Relaxed structures from a DFT study of Na on Ga's site in Ga7AlAs8 (F-43m)

They can include metastable forms and reference structures, such as a clean host or a free molecule. Learned potentials proposed many of the starting structures, and made any amorphous part.

A periodic cell (Al8As64Ga55Na, charge -1, atomic moments summing to 0.6 μB), relaxed in r2SCAN:
128
Lattice="-11.3396 0 11.3396 0 11.3396 11.3396 -11.3396 11.3396 0" pbc="T T T"
As -1.72 1.126 1.111
As -4.246 4.273 1.435
As -7.082 7.092 1.42
As -9.898 9.932 1.439
Na -0.156 2.616 2.667
Ga -5.664 2.837 2.835
Ga -8.5 5.671 2.837
Ga -11.337 8.514 2.835
Ga -2.818 5.677 2.902
Ga -8.484 11.355 2.9
As -4.244 1.44 4.274
As -7.079 4.26 4.258
As -1.453 4.275 4.289
As -9.916 7.093 4.255
As -4.267 7.106 4.259
As -12.732 9.934 4.272
As -7.06 9.904 4.257
As -9.859 12.703 4.315
Ga -5.668 0.007 5.667
Ga -8.501 2.842 5.669
Ga -2.83 2.907 5.693
Ga -11.333 5.674 5.672
Al -5.669 5.685 5.677
Ga -0.038 5.654 5.657
Ga -14.164 8.511 5.667
Ga -8.499 8.515 5.68
Al -11.277 11.358 5.685
Ga -8.506 14.141 5.661
As -7.086 1.42 7.088
As -9.919 4.255 7.093
As -4.279 4.266 7.11
As -12.752 7.089 7.09
As -7.087 7.092 7.093
As -1.419 7.09 7.092
As -15.588 9.927 7.086
As -9.926 9.909 7.106
As -4.251 9.924 7.088
As -12.756 12.764 7.075
As -7.08 12.759 7.093
As -9.921 15.593 7.072
Ga -8.503 -0.001 8.503
Ga -11.34 2.833 8.512
Ga -14.17 5.668 8.505
Ga -8.498 5.677 8.514
Ga -2.835 5.673 8.508
Ga -17.009 8.509 8.504
Ga -11.33 8.506 8.514
Ga -5.67 8.511 8.51
Ga -8.5 11.337 8.501
Ga -14.161 11.351 8.5
Ga -17.003 14.178 8.51
Ga -11.337 14.18 8.491
Ga -8.511 17.005 8.495
As -9.896 1.436 9.926
As -12.737 4.271 9.929
As -7.062 4.256 9.908
As -15.587 7.091 9.923
As -9.921 7.101 9.912
As -4.251 7.093 9.925
As -18.418 9.931 9.928
As -12.755 9.924 9.928
As -7.084 9.927 9.93
As -1.418 9.892 9.891
As -15.585 12.758 9.926
As -9.919 12.762 9.917
As -4.291 12.76 9.882
As -12.748 15.598 9.923
As -7.085 15.598 9.92
As -9.916 18.429 9.921
Ga -17.005 5.674 11.342
Ga -5.668 5.676 11.342
Ga -19.841 8.512 11.341
Ga -8.501 8.502 11.34
Ga -11.33 11.344 11.339
Al -5.675 11.35 11.339
Ga -14.169 14.184 11.338
Ga -8.504 14.18 11.337
Al -11.338 17.019 11.336
Ga -14.173 19.841 11.345
Ga -8.488 2.899 11.352
Al -11.284 5.678 11.353
Ga -14.16 8.498 11.355
Al -17.009 11.356 11.351
As -9.887 4.285 12.705
As -12.751 7.07 12.766
As -7.087 7.084 12.76
As -15.588 9.928 12.752
As -9.922 9.919 12.76
As -4.29 9.893 12.752
As -18.435 12.761 12.759
As -12.754 12.759 12.757
As -7.088 12.762 12.759
As -15.592 15.592 12.759
As -9.923 15.6 12.752
As -12.752 18.429 12.761
Ga -8.523 5.642 14.142
Ga -16.995 8.509 14.179
Ga -11.339 8.491 14.178
Ga -14.171 11.338 14.179
Ga -8.504 11.339 14.174
Ga -17.023 14.178 14.177
Ga -11.334 14.179 14.173
Ga -14.175 17.011 14.174
Ga -17.028 19.824 14.179
Ga -14.229 22.625 14.216
As -9.926 7.066 15.589
As -12.748 9.925 15.595
As -7.09 9.92 15.596
As -15.591 12.761 15.59
As -9.919 12.76 15.593
As -18.432 15.595 15.596
As -12.753 15.595 15.594
As -15.588 18.427 15.595
Ga -14.171 8.508 17.01
Ga -8.517 8.493 17
Ga -17.008 11.345 17.013
Al -11.339 11.345 17.008
Ga -14.178 14.179 17.011
Al -17.017 17.011 17
As -9.922 9.925 18.417
As -12.754 12.762 18.425
As -15.595 15.603 18.419
As -18.427 18.429 18.424
Ga -11.332 8.489 19.823
Ga -14.174 11.345 19.839
Ga -17.024 14.181 19.822
Ga -14.237 14.218 22.615
Ga -22.631 22.629 22.627

A periodic cell (Al4As32Ga27Na, charge -1, net moment 1 μB), relaxed in HSE06:
64
Lattice="0 11.3396 0 -11.3396 0 0 0 0 11.3396" pbc="T T T"
Al -5.677 0.01 0.002
Ga -8.538 2.932 0.008
Al -11.31 5.652 0.033
Ga -5.673 5.682 0.002
Ga -2.836 8.519 0.001
As -1.433 1.415 1.367
As -7.085 1.464 1.388
As -9.948 4.261 1.425
As -4.234 4.274 1.412
As -7.08 7.112 1.415
As -1.416 7.098 1.414
As -9.946 9.948 1.394
As -4.276 9.917 1.413
Ga -2.837 0.036 2.749
Ga -5.656 2.855 2.829
Ga -8.538 5.678 2.754
Ga -11.335 8.515 2.836
Ga -5.653 8.492 2.824
Ga -8.434 11.303 2.773
Ga -2.821 5.686 2.867
Na -11.135 2.563 3.101
As -4.222 1.45 4.236
As -7.083 4.298 4.22
As -9.924 7.085 4.244
As -1.431 9.956 4.221
As -1.422 4.307 4.261
As -4.259 7.105 4.265
As -7.049 9.904 4.256
As -9.565 1.066 4.622
Ga -5.649 0.042 5.643
Ga -2.833 2.937 5.646
Ga -8.438 2.919 5.719
Al -5.675 5.683 5.675
Ga -0.07 5.709 5.659
Ga -8.518 8.51 5.658
Ga -2.831 8.534 5.66
Al -0.045 11.27 5.756
As -7.054 1.428 7.115
As -1.432 1.463 7.07
As -9.947 4.295 7.079
As -4.276 4.271 7.106
As -7.092 7.104 7.084
As -1.427 7.129 7.108
As -9.92 9.888 7.137
As -4.258 9.948 7.074
Ga -8.519 0.028 8.515
Ga -2.832 0.024 8.49
Ga -11.335 2.849 8.508
Ga -5.655 2.858 8.528
Ga -8.511 5.689 8.511
Ga -2.835 5.683 8.504
Ga -5.671 8.524 8.501
Ga -0.001 8.484 8.539
As -9.924 1.442 9.939
As -4.261 1.419 9.918
As -7.078 4.268 9.912
As -1.416 4.271 9.926
As -9.936 7.082 9.943
As -4.257 7.101 9.922
As -7.094 9.941 9.92
As -1.428 9.915 9.895
Ga -0.068 0.023 11.313
Ga -2.826 2.822 11.335
Ga -8.512 8.515 11.336

A periodic cell (Al4As32Ga27Na, charge -2), relaxed in HSE06:
64
Lattice="0 11.3396 0 -11.3396 0 0 0 0 11.3396" pbc="T T T"
Al -11.306 5.666 0.002
Ga -5.671 5.663 0.006
Ga -8.514 8.502 0.001
Al -5.679 11.338 0.002
As -1.481 1.359 1.323
As -9.849 4.334 1.335
As -7.093 1.417 1.411
As -4.238 4.254 1.414
As -7.07 7.105 1.419
As -1.418 7.08 1.415
As -9.922 9.938 1.412
As -4.274 9.904 1.408
Ga -2.833 0.003 2.767
Ga -5.669 2.839 2.829
Ga -8.501 5.674 2.787
Ga -11.334 8.507 2.829
Ga -5.661 8.5 2.829
Na -11.303 2.796 2.868
Ga -2.848 5.69 2.881
Ga -8.485 11.328 2.875
As -4.228 1.429 4.239
As -7.052 9.902 4.246
As -1.408 9.946 4.24
As -7.093 4.256 4.251
As -1.478 4.343 4.307
As -9.922 7.08 4.251
As -4.278 7.107 4.262
As -9.81 1.302 4.366
Ga -5.654 0.017 5.651
Ga -8.486 2.793 5.679
Ga -2.832 2.902 5.664
Al -5.679 5.666 5.669
Ga -0.05 5.687 5.677
Ga -8.505 8.508 5.659
Ga -2.823 8.521 5.651
Al -11.29 11.323 5.685
As -7.053 1.422 7.106
As -1.408 1.429 7.061
As -9.922 4.256 7.07
As -4.274 4.26 7.104
As -7.09 7.087 7.088
As -1.418 7.118 7.103
As -9.921 9.896 7.112
As -4.247 9.931 7.076
Ga -8.506 0.01 8.499
Ga -2.823 0.017 8.486
Ga -11.334 2.838 8.501
Ga -5.661 2.839 8.507
Ga -8.514 5.666 8.507
Ga -2.828 5.67 8.502
Ga -11.33 8.497 8.51
Ga -5.665 8.51 8.499
As -9.921 1.417 9.93
As -4.278 1.406 9.9
As -7.069 4.249 9.903
As -1.419 4.253 9.928
As -9.935 7.091 9.916
As -4.254 7.084 9.922
As -7.092 9.921 9.92
As -1.419 9.904 9.889
Ga -2.849 2.787 11.317
Ga -8.502 2.882 11.335
Ga -2.829 8.505 11.338
Ga -0.05 11.329 11.32

A periodic cell (Al4As32Ga27Na), relaxed in HSE06 with forces of up to 0.15 eV/Å left:
64
Lattice="0 11.3396 0 -11.3396 0 0 0 0 11.3396" pbc="T T T"
Al -5.689 0.008 0.019
Ga -8.548 2.93 0.027
Ga -8.517 8.529 0.006
Ga -2.838 8.508 0.003
Al -11.304 5.638 0.064
As -1.679 1.242 1.149
As -7.09 1.456 1.403
As -4.259 4.302 1.423
As -7.116 7.085 1.409
As -1.42 7.094 1.418
As -4.306 9.874 1.411
As -9.935 9.967 1.425
As -10 4.188 1.484
Ga -5.661 2.847 2.824
Ga -8.57 5.655 2.771
Ga -5.659 8.425 2.83
Ga 0 8.518 2.83
Ga -8.402 11.309 2.836
Ga -2.905 11.321 2.811
Na -11.274 2.247 2.923
Ga -2.785 5.666 2.89
As -4.24 1.452 4.248
As -1.358 4.202 4.19
As -7.065 4.308 4.216
As -9.931 7.096 4.248
As -1.41 9.962 4.233
As -4.224 7.081 4.272
As -7.019 9.854 4.258
As -9.553 1.115 4.635
Ga -5.652 0.022 5.639
Ga -2.817 2.94 5.639
Ga -0.069 5.677 5.618
Ga -8.466 2.981 5.693
Al -5.668 5.695 5.678
Ga -8.509 8.507 5.669
Ga -2.835 8.55 5.66
Al -0.005 11.287 5.766
As -7.091 1.397 7.08
As -1.425 1.451 7.065
As -9.949 4.31 7.091
As -4.274 4.268 7.095
As -7.089 7.098 7.092
As -1.438 7.099 7.059
As -4.257 9.947 7.086
As -9.923 9.859 7.153
Ga -8.525 0.01 8.518
Ga -2.816 0.026 8.486
Ga -0.003 2.846 8.491
Ga -5.676 2.861 8.502
Ga -8.508 5.7 8.524
Ga -2.846 5.698 8.49
Ga 0.001 8.428 8.524
Ga -5.673 8.526 8.503
As -4.277 1.397 9.905
As -9.922 1.451 9.918
As -7.087 4.256 9.911
As -1.402 4.299 9.898
As -4.263 7.098 9.918
As -7.09 9.937 9.925
As -1.432 9.874 9.871
As -9.931 7.069 9.969
Ga -2.882 2.943 11.278
Ga -5.691 5.694 11.333
Ga -0.017 11.329 11.263

A periodic cell (Al4As32Ga27Na), relaxed in HSE06:
64
Lattice="0 11.3396 0 -11.3396 0 0 0 0 11.3396" pbc="T T T"
Al -5.682 0.007 0.007
Ga -8.531 2.935 0.015
Ga -2.83 8.501 0.009
Al -11.292 5.641 0.051
As -1.7 1.2 1.14
As -7.084 1.459 1.391
As -4.257 4.292 1.426
As -7.107 7.09 1.414
As -1.413 7.085 1.416
As -9.928 9.942 1.422
As -4.299 9.884 1.412
As -9.974 4.208 1.459
Ga -5.663 2.843 2.829
Ga -8.557 5.652 2.767
Ga -5.676 8.455 2.832
Ga -0.002 8.503 2.831
Ga -8.421 11.311 2.794
Na -11.301 2.336 2.889
Ga -2.804 5.669 2.871
Ga -2.916 11.299 2.85
As -1.404 4.231 4.226
As -7.079 4.295 4.218
As -9.93 7.083 4.243
As -1.415 9.942 4.241
As -4.246 1.447 4.264
As -4.248 7.092 4.266
As -7.053 9.893 4.265
As -9.598 1.13 4.594
Ga -0.044 5.665 5.632
Ga -5.66 0.019 5.664
Ga -8.43 2.935 5.724
Ga -2.833 2.922 5.66
Al -5.674 5.682 5.673
Ga -8.517 8.494 5.663
Ga -2.839 8.528 5.665
Al -0.03 11.274 5.763
As -7.062 1.424 7.109
As -1.432 1.447 7.07
As -9.94 4.29 7.087
As -4.276 4.271 7.104
As -7.087 7.101 7.086
As -1.425 7.106 7.077
As -9.918 9.878 7.136
As -4.253 9.943 7.087
Ga -8.506 0.012 8.508
Ga -2.832 0.026 8.493
Ga -0.004 2.842 8.492
Ga -5.673 2.861 8.513
Ga -8.508 5.695 8.513
Ga -2.838 5.688 8.494
Ga -11.329 8.456 8.526
Ga -5.669 8.517 8.503
As -4.283 1.415 9.903
As -9.904 1.458 9.913
As -7.082 4.273 9.912
As -1.395 4.293 9.908
As -4.252 7.1 9.922
As -7.088 9.935 9.92
As -1.431 9.905 9.892
As -9.929 7.074 9.953
Ga -2.897 2.925 11.262
Ga -5.684 5.692 11.336
Ga -8.507 8.515 11.334
Ga -11.3 11.322 11.267

A periodic cell (Al4As32Ga27Na, charge -1, net moment 1 μB), relaxed in DD-RSH-CAM:
64
Lattice="0 11.3396 0 -11.3396 0 0 0 0 11.3396" pbc="T T T"
Al -5.678 0.01 0.004
Ga -2.821 2.825 0
Ga -8.546 2.933 0.013
Al -11.312 5.648 0.038
Ga -5.675 5.681 0.002
Ga -2.836 8.52 0
As -1.421 1.428 1.377
As -7.083 1.465 1.384
As -9.968 4.25 1.436
As -4.234 4.275 1.412
As -7.083 7.109 1.417
As -1.413 7.098 1.411
As -9.948 9.949 1.392
As -4.276 9.922 1.413
Ga -2.832 0.043 2.749
Ga -5.654 2.855 2.829
Ga -8.546 5.673 2.752
Ga -11.333 8.515 2.836
Ga -5.653 8.49 2.824
Ga -8.438 11.307 2.77
Ga -2.815 5.682 2.865
Na -11.128 2.551 3.111
As -4.22 1.45 4.237
As -7.082 4.303 4.219
As -1.407 4.296 4.247
As -9.923 7.084 4.244
As -1.429 9.959 4.221
As -4.258 7.098 4.267
As -7.05 9.906 4.253
As -9.569 1.062 4.626
Ga -5.652 0.044 5.641
Ga -2.827 2.938 5.639
Ga -8.443 2.923 5.715
Al -5.676 5.681 5.675
Ga -0.07 5.706 5.654
Ga -8.519 8.513 5.656
Ga -2.83 8.535 5.659
Al -0.049 11.271 5.754
As -7.056 1.432 7.112
As -1.43 1.464 7.067
As -9.949 4.297 7.078
As -4.276 4.27 7.101
As -7.092 7.102 7.08
As -1.426 7.128 7.106
As -9.925 9.89 7.134
As -4.26 9.95 7.074
Ga -8.52 0.03 8.512
Ga -2.831 0.025 8.489
Ga -11.334 2.849 8.509
Ga -5.654 2.858 8.53
Ga -8.512 5.688 8.512
Ga -2.836 5.684 8.503
Ga -5.671 8.524 8.501
Ga 0.001 8.482 8.54
As -9.923 1.442 9.94
As -4.26 1.417 9.925
As -7.081 4.265 9.914
As -1.412 4.275 9.926
As -9.94 7.076 9.95
As -4.257 7.1 9.923
As -7.093 9.945 9.921
As -1.427 9.917 9.895
Ga -0.068 0.028 11.315
Ga -8.513 8.515 11.337

A periodic cell (Al4As32Ga27Na, charge -2), relaxed in DD-RSH-CAM:
64
Lattice="0 11.3396 0 -11.3396 0 0 0 0 11.3396" pbc="T T T"
Al -11.306 5.662 0.006
Ga -5.672 5.66 0.007
Ga -8.516 8.501 0.002
Ga -2.828 8.506 0.002
Al -5.677 11.338 0.005
As -1.469 1.37 1.325
As -9.861 4.328 1.342
As -7.09 1.414 1.409
As -4.232 4.252 1.416
As -7.072 7.103 1.419
As -1.414 7.072 1.412
As -9.923 9.942 1.414
As -4.278 9.908 1.406
Ga -2.83 0.006 2.761
Ga -5.668 2.838 2.831
Ga -8.503 5.672 2.788
Ga -11.334 8.504 2.83
Ga -5.663 8.5 2.827
Na -11.308 2.794 2.869
Ga -2.851 5.693 2.885
Ga -8.483 11.327 2.876
As -4.222 1.429 4.239
As -7.052 9.901 4.246
As -1.401 9.956 4.238
As -7.091 4.261 4.255
As -1.466 4.34 4.295
As -9.922 7.074 4.254
As -4.285 7.106 4.267
As -9.818 1.308 4.359
Ga -2.822 8.523 5.645
Ga -5.653 0.017 5.65
Ga -8.485 2.793 5.679
Ga -2.829 2.907 5.66
Al -5.677 5.663 5.67
Ga -0.054 5.69 5.683
Ga -8.507 8.509 5.661
Al -11.29 11.325 5.682
As -7.053 1.422 7.105
As -1.401 1.429 7.052
As -9.923 4.256 7.066
As -4.276 4.261 7.098
As -7.086 7.082 7.081
As -1.422 7.124 7.106
As -9.928 9.903 7.105
As -4.243 9.932 7.075
Ga -8.507 0.008 8.499
Ga -2.821 0.022 8.484
Ga -11.335 2.838 8.503
Ga -5.664 2.842 8.506
Ga -8.514 5.667 8.507
Ga -2.828 5.667 8.502
Ga -11.325 8.495 8.511
Ga -5.665 8.509 8.498
As -9.922 1.415 9.934
As -4.286 1.401 9.9
As -7.074 4.247 9.906
As -1.415 4.256 9.936
As -9.94 7.082 9.925
As -4.253 7.083 9.926
As -7.086 9.926 9.927
As -1.421 9.9 9.883
Ga -2.853 2.783 11.313
Ga -8.504 2.88 11.338
Ga -0.054 11.324 11.318

A periodic cell (Al4As32Ga27Na), relaxed in DD-RSH-CAM:
64
Lattice="0 11.3396 0 -11.3396 0 0 0 0 11.3396" pbc="T T T"
Al -5.689 0.009 0.021
Ga -8.558 2.937 0.035
Ga -8.518 8.531 0.008
Ga -2.838 8.509 0.003
Al -11.303 5.632 0.071
As -1.677 1.248 1.149
As -7.09 1.459 1.397
As -4.259 4.307 1.427
As -7.121 7.081 1.411
As -1.417 7.091 1.416
As -4.306 9.88 1.411
As -9.937 9.97 1.427
As -10.026 4.173 1.501
Ga -5.66 2.847 2.824
Ga -8.579 5.648 2.768
Ga -5.659 8.421 2.829
Ga -11.338 8.515 2.83
Ga -8.403 11.313 2.832
Ga -2.902 11.327 2.816
Na -11.27 2.22 2.925
Ga -2.777 5.659 2.894
As -1.335 4.182 4.168
As -7.062 4.314 4.213
As -9.93 7.093 4.248
As -1.405 9.965 4.234
As -4.237 1.456 4.252
As -4.222 7.075 4.275
As -7.019 9.855 4.255
As -9.554 1.111 4.641
Ga -5.654 0.024 5.638
Ga -2.808 2.948 5.63
Ga -0.073 5.671 5.61
Ga -8.468 2.99 5.691
Al -5.668 5.694 5.679
Ga -8.511 8.509 5.667
Ga -2.835 8.553 5.66
Al -0.01 11.289 5.766
As -7.094 1.403 7.077
As -1.426 1.454 7.06
As -9.953 4.315 7.091
As -4.274 4.266 7.09
As -7.089 7.097 7.089
As -1.438 7.098 7.056
As -4.258 9.95 7.087
As -9.928 9.863 7.151
Ga -8.525 0.012 8.516
Ga -2.814 0.029 8.487
Ga -0.002 2.845 8.49
Ga -5.676 2.858 8.502
Ga -8.509 5.699 8.526
Ga -2.846 5.698 8.488
Ga -11.338 8.424 8.525
Ga -5.673 8.526 8.503
As -4.276 1.396 9.912
As -9.918 1.455 9.919
As -7.09 4.252 9.913
As -1.395 4.305 9.897
As -4.263 7.098 9.919
As -7.088 9.941 9.926
As -1.43 9.876 9.872
As -9.934 7.063 9.977
Ga -2.881 2.953 11.278
Ga -5.693 5.692 11.333
Ga -0.012 11.333 11.263

A periodic cell (Al4As32Ga27Na), relaxed in DD-RSH-CAM:
64
Lattice="0 11.3396 0 -11.3396 0 0 0 0 11.3396" pbc="T T T"
Al -5.682 0.007 0.01
Ga -8.541 2.939 0.025
Ga -2.831 8.504 0.008
Al -11.294 5.635 0.059
As -1.694 1.216 1.144
As -7.082 1.46 1.387
As -4.259 4.298 1.426
As -7.115 7.086 1.414
As -1.41 7.085 1.412
As -9.931 9.949 1.423
As -4.302 9.887 1.411
As -10.007 4.188 1.481
Ga -5.663 2.846 2.828
Ga -8.568 5.645 2.764
Ga -5.674 8.447 2.83
Ga -0.002 8.505 2.832
Ga -8.42 11.316 2.797
Ga -2.913 11.307 2.846
Na -11.294 2.289 2.901
Ga -2.795 5.664 2.871
As -1.381 4.211 4.204
As -7.073 4.305 4.218
As -9.929 7.085 4.242
As -1.41 9.951 4.24
As -4.246 1.451 4.263
As -4.244 7.086 4.269
As -7.05 9.889 4.262
As -9.594 1.125 4.608
Ga -0.045 5.662 5.623
Ga -5.661 0.021 5.659
Ga -8.434 2.948 5.719
Ga -2.826 2.926 5.652
Al -5.671 5.684 5.673
Ga -8.517 8.497 5.663
Ga -2.836 8.533 5.663
Al -0.029 11.277 5.764
As -7.067 1.423 7.103
As -1.429 1.447 7.066
As -9.942 4.298 7.088
As -4.278 4.271 7.098
As -7.084 7.098 7.083
As -1.426 7.103 7.071
As -9.924 9.877 7.136
As -4.253 9.945 7.086
Ga -8.509 0.013 8.507
Ga -2.828 0.026 8.494
Ga -0.004 2.844 8.491
Ga -5.673 2.857 8.513
Ga -8.507 5.697 8.517
Ga -2.84 5.69 8.491
Ga -11.33 8.448 8.528
Ga -5.669 8.52 8.502
As -4.282 1.409 9.91
As -9.904 1.462 9.912
As -7.085 4.268 9.913
As -1.391 4.301 9.908
As -4.254 7.1 9.921
As -7.086 9.94 9.923
As -1.429 9.903 9.892
As -9.933 7.068 9.964
Ga -2.895 2.935 11.263
Ga -5.688 5.694 11.334
Ga -8.51 8.521 11.338
Ga -11.304 11.33 11.268
